DFT results

[rev-vdW-DF2] SiMe2Cl2 adsorbed on bare cubic TaN(100), distorted, coverage 0.65 per nm², intact (remark: partly dissociated, with a bond stretched by over 18%; the thin slab distorts; the surface is metastable, as it has a lower form; at best metastable, as a reacted form is lower in r2SCAN+rVV10): shortest interfacial Cl-Ta bond, adsorbate Cl to substrate Ta = 2.54 Å